DFT results

Q: What does rev-vdW-DF2 give for the band of the Si-O stretch of O bonded to Ru and Si (one mode per cell) at the reacting site before the step O-Ru(C5H5)(CO)2* + H2O → O-Ru(OH)(CO)2* + CpH (earlier: RuCpEt(CO)2 binds at O-H and loses Et as C2H6) on α-cristobalite SiO2(101) with 4.9 single silanols per nm² (1.6 nm² cell) (remark: such values missed their lab check in r2SCAN+rVV10)?
A: The harmonic normal-mode frequency is 962 1/cm.